Calculated properties

* free-standing (001) slab of tetragonal (P42/nmc) Hf0.5Zr0.5O2 with 6 cation layers, indexed on a 3.6 × 3.6 × 5.2 Å cell, Hf and Zr in alternate planes, with 1 NH3 taken up on each face per 26 Å² cell: PBEsol on r2SCAN+rVV10 geometries (remark: not checked against measurements; the film left that phase as it relaxed, and what it became depends on the search; the bare film is only metastable) ΔE_ads per NH3 vs. the bare slab (exothermic if negative) -1.527 eV
* free-standing (011) slab of polar orthorhombic (Pca21) HfO2 with 6 cation layers, polar axis c, with 1 × (OH⁻ added on the positive face and H⁺ added on the negative face) per 37 Å² cell: PBEsol on r2SCAN+rVV10 geometries (remark: not checked against measurements; the bare film is only metastable) energy of reaction of the pristine film with H2O, per charge pair formed on its faces (negative if exothermic) -3.194 eV
* free-standing (111) slab of polar orthorhombic (Pca21) ZrO2 with 5 cation layers, polar axis c, at -1.5% biaxial strain, with 1 × (OH⁻ added on the positive face and H⁺ added on the negative face) per 44 Å² cell: PBEsol on r2SCAN+rVV10 geometries (remark: not checked against measurements; the bare film is only metastable) energy of reaction of the pristine film with H2O, per charge pair formed on its faces (negative if exothermic) -2.257 eV
* a free-standing (0001) film of 6 cation layers cut from wurtzite (P63mc) ZnO, 2×2 cell, with 4 × (NH2⁻ added on the positive face and H⁺ added on the negative face) per 36 Å² cell: PBEsol on r2SCAN+rVV10 geometries (remark: not checked against measurements; includes the effect of the field from its faces' net charge; the bare film is only metastable) energy of reaction of the pristine film with NH3, per charge pair formed on its faces (negative if exothermic) -0.922 eV